DFT results

- gaseous tetrakis(diethylamido)titanium (Ti(NEt2)4), Ti atom (bonded to 4 N), free gas-phase molecule: HSE06 ΔSCF on r2SCAN+rVV10 geometries (remark: less sure for a transition metal in a compound) Ti 2p3/2 BE shift from Ti with 4 bonded Cl neighbors in TiCl4 vapor -4.58 eV